Simulation summary

Task: estimate the harmonic transition-state theory on rev-vdW-DF2 result for the reaction PO* → O* + P* on Si-terminated NiSi2(111) (remark: this method missed its lab check on barriers).
Answer: log10 of the forward rate constant in s⁻¹ (200 °C) 5.0, log10 of the forward rate constant in s⁻¹ (300 °C) 6.5, log10 of the forward rate constant in s⁻¹ (400 °C) 7.5 and log10 of the backward rate constant in s⁻¹ (300 °C, per site at unit coverages) 7.1

Q: What does LAK on r2SCAN geometries give for an O atom (neighbours Ga at 1.84 Å (which has 4 O), Ga at 2.10 Å (4 O), In at 2.10 Å (5 O); 2.43 Å from the defect) at an O vacancy (charge +1; the missing O was bonded to 2 In and 1 Ga; nearest metals Ga at 2.0 Å, In at 2.3 Å, In at 2.6 Å, Zn at 2.8 Å and In at 3.1 Å) in amorphous InGaZnO<sub>4</sub> cooled from the melt at 270 K/ps (remark: a learned potential made the glass; this form is never the stable one in HSE06)?
A: The net s spin on the atom (in its PAW sphere) is 0.008 electrons and the net p spin on the atom (in its PAW sphere) is 0.039 electrons.

Task: estimate the DFT-PBEsol result for wurtzite AlN with 25% Mg and 25% Ti on the cation sublattice (stress-free, Al<sub>24</sub>Mg<sub>12</sub>Ti<sub>12</sub>N<sub>48</sub> SQS supercell, one configuration).
Answer: static permittivity perpendicular to c (at fixed strain) 10.51 and static permittivity along c (at fixed strain) 13.41

Task: estimate the HSE06-D3//r2SCAN+rVV10 result for Hf(OiPr)4 adsorbed on β-Si3N4(0001) with 6.0 F and 6.0 NH per nm² (coverage 0.67 per nm², intact) (remark: not checked against measurements; counts from the monomer, though the vapour can be largely dimers).
Answer: adsorption energy (negative if bound) -1.19 eV

Task: estimate the scalar-relativistic CCSD(T) result for an isolated neutral Zn–Lu atom pair (lowest-energy state found, with respect to the isolated atoms) (remark: not checked against measurements; less sure, as one determinant describes the pair poorly).
Answer: interaction energy (2 Å apart) 3.267 eV

Q: What does RPBE//rev-vdW-DF2 give for the reaction BC* → B* + C* on Si-terminated C54-TiSi2(111) (remark: not checked against measurements; the surface itself rearranges)?
A: The reaction energy (each species adsorbed separately) is 0.44 eV.

Q: What does transition-state theory on r2SCAN+rVV10 give for the reaction [C4H9S]* + Ru(C6H6)(chd) → [C4H9S]Ru(C6H6)* + chd (Ru(C6H6)(chd) = (benzene)(1,3-cyclohexadiene)ruthenium) at a full inhibitor layer of butanethiol (bound by BuSH → C4H9S* + ½ H2; 5.6 per nm²), less one molecule per cell, on clean (100) surface of TiN (lateral cell area 1.78 nm², under 10 Pa of gas) (remark: not checked against measurements; a higher saddle may lie on the way; from a constrained structure, not a true saddle; the reference layer relaxed to a lower form; with estimated vibrations)?
A: The log10 of the net rate per site in s⁻¹, ignoring competing reactions (150 °C) is -42.4, the log10 of the net rate per site in s⁻¹, ignoring competing reactions (250 °C) is -34.5 and the log10 of the net rate per site in s⁻¹, ignoring competing reactions (350 °C) is -29.1.

Q: What does RPBE//rev-vdW-DF2 give for SiHCl<sub>2</sub> adsorbed on (100)-oriented, Co/Si-terminated CoSi after prior adsorption of 8.5 Cl atoms per nm² (A = 1.17 nm²) (remark: the same calculation in rev-vdW-DF2 missed its lab check on clean surfaces; the surface itself rearranges; the layer rearranges into a higher form than its reference, and a lower one may exist)?
A: The formation energy (against HCl(g), SiH4(g) and H2(g)) is 0.89 eV and the change in adsorption energy from the clean surface (positive if weaker) is 2.90 eV.

Q: What does ωB97M-V//r2SCAN+rVV10 give for HfI4 adsorbed on H-passivated Si(100)-2×1 with each dimer atom bonded to one H (supercell area of 1.18 nm²) (remark: not checked against measurements)?
A: The molecular adsorption energy (negative if bound) is -0.62 eV.

Q: What does CCSD(T)//ωB97X-D3(BJ) give for the gas-phase dissociative electron attachment e⁻ + Ru(O)H → RuH + O⁻ (remark: not checked against measurements; some of this molecule's thresholds have a large triples correction)?
A: The thermochemical threshold energy at 0 K is 3.59 eV.

Q: What does DFT-PBEsol give for O-site H (H<sub>O</sub>) in monoclinic HfO<sub>2</sub> (O_3c site, defect charge -1, off-site relaxation of H) (remark: rough, as an atom is too loosely held to be harmonic)?
A: The on-site force constant of H (softest direction) is 1.5 eV/Å², the on-site force constant of H (intermediate direction) is 4.6 eV/Å² and the on-site force constant of H (stiffest direction) is 7.4 eV/Å².

Q: What does rev-vdW-DF2//PBE0-D3(BJ) give for the gas-phase reaction SiHBr3 → SiBr3 + H (remark: not checked against measurements)?
A: The reaction enthalpy at 298 K is 350.3 kJ/mol.

Q: What does BEEF-vdW on rev-vdW-DF2 geometries give for an ordered monolayer of the carboxylic acid C12H24O2 (R-COOH → RCOO* + H*, R = undecyl, H* on a surface anion) on bare anatase TiO2(101) (5.17 molecules per nm², 2 per cell) (remark: this kind of calculation missed its lab check; such changes were mostly too negative)?
A: The change in work function on coating (the step in the vacuum level, with no band bending) is -0.77 eV.

Task: estimate the DFT-HSE06 result for O-deficient site (V_O) with added N close to the a-Al<sub>2</sub>O<sub>3</sub>/a-InGa<sub>3</sub>Zn<sub>2</sub>O<sub>8</sub> interface (1.2 Å deep in a-Al<sub>2</sub>O<sub>3</sub>, measured from interface 1) (remark: one site in one model).
Answer: net spin moment (charge state +3) 2 μB, length of the N atom's shortest bond, to O (charge state +3) 1.242 Å, intrinsic atomic orbital (IAO) charge of the N atom (charge state +3) -0.12 e and largest Hirshfeld spin of one atom, on N (charge state +3) 1.16 μB

Q: What does DFT-r2SCAN give for Rh in an interstitial position (Rh<sub>i</sub>) in 4H-SiC (ground-state configuration in each charge state) (remark: not checked against measurements)?
A: The relaxation volume (charge -1, Fermi level at the valence band top) is 17.4 Å³, the relaxation volume (charge -1, Fermi level at the conduction band bottom) is 17.0 Å³, the slope of the formation energy with tensile biaxial strain in the (001) plane (charge -1, Fermi level at the valence band top) is -412 meV/% and the slope of the formation energy with tensile strain under uniaxial stress along [100] (charge -1, Fermi level at the valence band top) is -165 meV/%.

Task: estimate the DFT-PBEsol result for polar orthorhombic (Pca21) HfO2 with Er on 12.5% of the cation sites and compensating vacancies on 3.12% of the O sites (stress-free, one quasi-random Hf28Er4O62 cell) (remark: not checked against measurements; 4f levels left out).
Answer: calculated band gap (counting any defect levels) 3.82 eV

Q: What does ωB97M-V/SMD//B3LYP-D4 give for the aqueous Si(OH)<sub>2</sub>F-F + H2O reaction (Si-F cleavage) (+3 explicit H2O, pure H2O, associative) (remark: this method missed its lab check)?
A: The Gibbs energy of the product complex relative to the separated reactants (25 °C) is 21.1 kJ/mol.

Q: What does DFT-r2SCAN give for Si-site Bi (Bi<sub>Si</sub>) in zincblende Ge<sub>0.5</sub>Si<sub>0.5</sub>?
A: The Bader charge of the Bi atom (defect charge +1) is 0.05 e.

Q: What does optB88-vdW//rev-vdW-DF2 give for the reaction HCl* → Cl* + H* on Al-terminated θ-CuAl2(001) precovered with 5.5 Cl per nm² (A = 1.46 nm²) (remark: not checked against measurements; an adsorbed state may be short-lived)?
A: The reaction energy (each species adsorbed separately) is -0.88 eV.

Task: estimate the a collision-limit estimate on ωB97M(2)//PBE0-D3(BJ) result for the gas-phase reaction WCl5(NMe3) → WCl5 + NMe3 (remark: not checked against measurements; spin-orbit coupling is treated only roughly).
Answer: log10 of an upper bound on the high-pressure rate constant in s⁻¹ (200 °C) 6.5, log10 of an upper bound on the high-pressure rate constant in s⁻¹ (300 °C) 8.5 and log10 of an upper bound on the high-pressure rate constant in s⁻¹ (400 °C) 10.0

Q: What does one-shot HSE06 on r2SCAN+rVV10 orbitals and geometries give for a slab model of the orthorhombic Pca21 ZrO<sub>2</sub> (100) surface (free-standing, 6 cation layers) (polar axis c, 1×2 cell, bare, doped with 1 Si for Zr per 51 Å² cell, dopants in the second cation layer) (remark: not checked against measurements; includes the doped film's leaving its phase; the k-mesh can miss a band edge)?
A: The ionisation energy (face near the dopants) is 8.34 eV, the ionisation energy (far face) is 8.40 eV, the electron affinity (face near the dopants) is 3.19 eV, the electron affinity (far face) is 3.24 eV and the calculated band gap (counting any surface states) is 5.16 eV.

Q: What does DFT-r2SCAN give for an Al monovacancy (V<sub>Al</sub>) in Al<sub>3</sub>Zr [I4/mmm] (site symmetry mmm., multiplicity 4, Strukturbericht D0_23)?
A: The relaxation volume (128-site supercell) is -2.6 Å³.

Task: estimate the ωB97M-V//ωB97X-D3(BJ) result for the loss of O⁻ from GeOI on gas-phase electron attachment to leave neutral GeI (remark: not checked against measurements).
Answer: thermochemical threshold energy at 0 K 2.58 eV

Q: What does B2GP-PLYP-D3(BJ)//ωB97X-D3(BJ) give for the fragmentation of an isolated RuF(OH) molecule into RuF⁻ and OH upon electron attachment (remark: not checked against measurements)?
A: The thermochemical threshold energy at 0 K is 2.79 eV.

Q: What does DFT-HSE06 give for wurtzite-structure Al<sub>0.67</sub>Sc<sub>0.33</sub>N with 50% of its cation sites occupied by Ga (stress-free, Ga<sub>24</sub>Sc<sub>16</sub>Al<sub>8</sub>N<sub>48</sub> SQS supercell, one configuration) (remark: the same calculation in r2SCAN+rVV10 missed its lab check)?
A: The optical permittivity perpendicular to c is 5.20 and the optical permittivity along c is 5.37.

Task: estimate the harmonic transition-state theory on r2SCAN+rVV10//rev-vdW-DF2 result for the reaction SiI2CH2CHCH2* → SiICH2CHCH2* + I* on Si-terminated CoSi2(111) (remark: the same calculation in rev-vdW-DF2 missed its lab check on barriers).
Answer: log10 of the forward rate constant in s⁻¹ (200 °C) 10.5, log10 of the forward rate constant in s⁻¹ (300 °C) 10.9, log10 of the forward rate constant in s⁻¹ (400 °C) 11.1 and log10 of the backward rate constant in s⁻¹ (300 °C, per site at unit coverages) 7.7

Task: estimate the ωB97X-D3(BJ) result for gaseous GeF4 (name: germanium tetrafluoride).
Answer: Ge-F distance (center to ligand) 1.696 Å, smallest F-Ge-F angle 109 degrees and largest F-Ge-F angle 110 degrees

Q: What does DFT-r2SCAN give for cleavage along the (210) plane of RuAl [Pm-3m] (cleavage between adjacent Ru and Al planes spaced 0.67 Å apart) (remark: not checked against measurements; r2SCAN probably overstates the clean faces' magnetism)?
A: The relaxed work of separation (both faces together, in the 1×1 cell) is 5.38 J/m², the rigid work of separation (both faces together, unrelaxed) is 5.71 J/m², the peak traction (in rigid separation) is 36.0 GPa, the opening at the peak traction is 0.6 Å and the rigid work of separation per broken bond is 0.51 eV.

Task: estimate the r2SCAN on r2SCAN+rVV10 geometries result for the 6-cation-layer rutile (P42/mnm) GeO<sub>2</sub>(101) slab in vacuum (2×1 supercell, 2 HCl adsorbed on each surface per 46 Å² cell) (remark: not checked against measurements).
Answer: surface energy (mean of both faces, relative to the crystal and free HCl at 0 K) 0.74 J/m², energy relative to the bulk rutile (P42/mnm) phase and free HCl at 0 K 179.2 meV per cation and energy change from the bare film (per HCl taken up, negative if favorable) -1.515 eV

Task: estimate the rev-vdW-DF2 result for H<sub>2</sub> adsorbed on the (111) face of NiSi terminated by both nickel and silicon and already bearing 10.4 silicon adatoms per square nanometer (A = 1.16 nm²).
Answer: net Bader charge on the adsorbate -0.02 e, work function change on adsorption 0.00 eV and highest harmonic wavenumber of the adsorbate 4245 cm-1

Task: estimate the transition-state theory with Eckart tunneling on r2SCAN-D4//ωB97X-D3(BJ) result for the gas-phase silylation Ir(MeCp)(cod) + SiH4 → Ir(SiH3)(cod) + MeCpH (MeCpH: 1-methylcyclopentadiene, cod: 1,5-cyclooctadiene) (remark: not checked against measurements; in ωB97M-V at 300 °C it's limited by the products' separation, so only an upper bound).
Answer: log10 of the rate constant in cm³ molecule⁻¹ s⁻¹ (100 °C, high-pressure limit) -32.2, log10 of the rate constant in cm³ molecule⁻¹ s⁻¹ (200 °C, high-pressure limit) -26.6, log10 of the rate constant in cm³ molecule⁻¹ s⁻¹ (300 °C, high-pressure limit) -23.6 and log10 of the rate constant in cm³ molecule⁻¹ s⁻¹ (400 °C, high-pressure limit) -21.9

Task: estimate the ωB97X-D3(BJ) result for gaseous OsS3 (name: osmium trisulfide).
Answer: Os-S distance (center to ligand) 2.051 Å and S-Os-S angle 120 degrees